According to r²SCAN, the complex formed by substitutional zinc and a fluorine interstitial in Si (total magnetic moment 2 μB for q = +1 and 1 μB for q = 0) (remark: the spin is unsure; one charge would lose its carrier to a band; a real capture probably passes through an excited state; from an extrapolated curve; such barriers missed their lab check, and real ones can be far lower) has a Marcus activation energy for electron capture by the defect in charge state +1 of 2.46 eV and a Marcus barrier for valence-band hole capture by the 0 charge state of 0.11 eV.
At the r2SCAN+rVV10 level, NH2 on fluorinated α-Al2O3(1-102), terminal F density 8.2 nm⁻², bridging F density 8.2 nm⁻² (coverage 0.82 × 10¹⁴ cm⁻², molecular state) (remark: the surface is metastable, as it has a lower form; a bond of the surface opens) shows an E_def(surface) of 0.88 eV, an E(adsorbate in adsorbed geometry) − E(relaxed free adsorbate) of 0.04 eV, an adsorbate-surface interaction energy E_int at the adsorbed geometry of -3.00 eV, a non-local dispersion part of the adsorption energy of -0.10 eV, a ΔE_ZPE on adsorption of 0.17 eV and a highest adsorbate harmonic frequency of 3542 cm⁻¹.
At the r²SCAN level, platinum diffusing interstitially in V2AlC [P6_3/mmc, No. 194] (remark: not checked against measurements) shows a migration barrier within the (001) plane of 0.34 eV, an Em (3D), upper bound of 9.88 eV and a transition-state solution energy of Pt, highest saddle, vs. elemental bulk Pt of 2.00 eV.
According to RPBE//rev-vdW-DF2, the reaction Ir(acac)(CO)2* → Ir(CH3C(O)CC(CH3)O)(CO)2* + H* on Ir(211) precovered with 1.6 acac per nm² (1.82 nm² cell, acac: acetylacetonate) (remark: the layer has a lower arrangement that the search missed; the layer rearranges into a higher form than its reference, and a lower one may exist; the search may have missed a lower arrangement of the layer) has a transition-state energy referenced to the vapor-phase reactant of -0.34 eV and a change in apparent activation energy relative to the clean surface, both measured from the gas phase of 0.70 eV.
According to r2SCAN ΔSCF on r2SCAN+rVV10 geometries, a C atom (in C6H20N4Ta; bonded to 3 H and N; one of 6 alike) of the adsorbed product of the step O-Ta(NMe2)4* + NH3 → O-Ta(NH2)(NMe2)3* + HNMe2 (earlier: Ta(NMe2)5 binds at O-H and loses NMe2 as HNMe2) on OH-terminated α-cristobalite SiO2(101) bearing 4.9 single Si–OH groups per square nanometer (adsorbate coverage of 0.61 per nm²) (remark: not checked against measurements; the product may have lower forms) has a C 1s XPS binding-energy shift relative to C bonded to 3 H and N in gas-phase pentakis(dimethylamino)tantalum of 0.73 eV, an initial-state part of the C 1s shift (relative to C bonded to 3 H and N in gaseous Ta(NMe2)5) of 1.14 eV and a final-state (screening) part of the C 1s shift (relative to C bonded to 3 H and N in gaseous Ta(NMe2)5) of -0.41 eV.
According to r2SCAN+rVV10, an antiparallel bilayer of GaSe-type AlS in AbbA AccA stacking (stacking written from the bottom layer up, anion sites capitalized) (remark: not checked against measurements) has an energy vs. the AbbA BaaB stacking of 56.43 meV per unit cell and a d_int (distance between the layers' facing atomic planes) of 3.838 Å.
According to HSE06 + transition-state theory with r2SCAN prefactors, V_O in low-density a-InGaZnO4 (4.75 g/cm³) (structure 8, 168 atoms per cell) (remark: a learned potential made the glass; not checked against measurements; corrected for the glass's own relaxation; a lower path may be missing) has an Ea of defect diffusion in charge state +2, 100–400 °C of 1.36 eV and a log10 of the diffusion pre-exponential factor D0 in cm²/s, charge state +2, 100 to 400 °C of -2.6.
At the r2SCAN on HSE06 geometries level, the complex formed by carbon incorporated on the oxygen sublattice and an oxygen-site vacancy in o-HfO2 [Pca2_1, No. 29] (charge +1, spin 1/2, on the O site with 4 Hf at a mean 2.18 Å and the O site with 4 Hf at a mean 2.18 Å, about C1 symmetry, nucleus: Hf with 5 O at 2.04 to 2.20 Å and 1 C at 2.18 Å, 2.18 Å from the atom with the most spin) (remark: this charge is never the stable one; the electron may be partly the host's own) shows a spin-up minus spin-down electron count in the atom's Voronoi cell of 0.005 electrons.
According to r2SCAN+rVV10, a shorted capacitor of tetragonal (P4mm) PbTiO3 (001) between Cu(001) electrodes (16 cation planes thick, ending in TiO2 below and PbO above, fcc Cu strained to fit the film, abrupt single-domain model, polarized toward the top interface, at the interface that the polarization points toward) (remark: not checked against measurements; the electrode is strained by up to 8.7%) has a number of contacts per unit area between film Pb and electrode Cu atoms of 6.6 per nm², a minimum Pb(film)–Cu(electrode) interatomic distance d_min of 2.57 Å and an average Pb–Cu contact length (Pb in the film, Cu in the electrode) of 2.57 Å.
At the r2SCAN+rVV10//rev-vdW-DF2 level, the step CH3CH2I* → CH2CH2I* + H* on DMPD-precovered Ru(0001) (1.3 DMPD/nm²) (1.59 nm² cell, dmpd: 2,4-dimethylpentadienyl) (remark: the same calculation in rev-vdW-DF2 missed its lab check on clean surfaces' barriers; the saddle is mainly another motion than the bond's breaking; a reactant or product has no intact minimum; further bonds break past the saddle) shows an activation energy from the adsorbed reactant of 0.16 eV.
According to ωB97M-V/C-PCM//B3LYP-D4, Al-O cleavage by aqueous HO2⁻ (O-O bond preserved) in an Al(OH)2(H2O)-OAl(OH)2(H2O) cluster representing Al2O3 (microsolvated by 3 extra waters, 1 mol/L etchant, metal binds the entering ligand first) (remark: this method missed its lab check; includes the metal's uptake of water; the metal may hold too few waters; forms with a further bridge, which can be much lower, were left out) has a G(first intermediate) − G(separated reactants) at 25 °C (intermediate with the bond intact and a new non-water group on the metal) of -49.2 kJ/mol.
According to rev-vdW-DF2, a single Cu adatom on monolayer WS2 (remark: the same calculation in r2SCAN+rVV10 missed its lab check on barriers) has a minimum activation energy for surface diffusion by hopping of 0.160 eV.
According to r²SCAN, Ca interstitial in a-Zn2SiO4 (charge state q = 0, lowest-energy site per supercell, averaged over supercells) (remark: a learned potential made the glass; charge or spin leaves the guest in some cells) has an atoms-in-molecules (AIM) charge on Ca of 1.60 e and a total magnetic moment of 0.0 Bohr magnetons.
According to GGA-PBEsol, O atoms dispersed at random in the lattice interstices of CoAl [Pm-3m, No. 221] (2.8 for every 100 sites of the host lattice, starting from ferromagnetic order) (remark: the interstitials may not be on their most stable site) has a typical O–O NN distance of 4.19 Å, a typical nearest-neighbor distance from O to Al of 1.87 Å, a typical nearest-neighbor distance from O to Co of 1.83 Å, a typical Al–Al NN distance of 2.80 Å, a typical nearest-neighbor distance from Al to Co of 2.43 Å and a typical Co–Co NN distance of 2.81 Å.
According to r2SCAN with semicore states, an O atom (bonded to 1 In, 1 Ga and 2 Zn at 1.97 to 2.22 Å) in amorphous 1:2:1 indium-gallium-zinc oxide (defect-free, melt-quenched sample 8) (remark: such values missed their lab check; a learned potential made the glass) has a ¹⁷O QCC (C_Q) of 2.45 MHz.
According to ωB97M-V//ωB97X-D3(BJ), the vapor-phase ligand metathesis of SnH2Cl2 with AlH3 giving SnH3Cl and AlH2Cl (remark: not checked against measurements; part of the path wasn't followed, so the barrier may be higher) has an enthalpy barrier at 298 K for the singlet channel relative to the free reactants of -48.6 kJ/mol.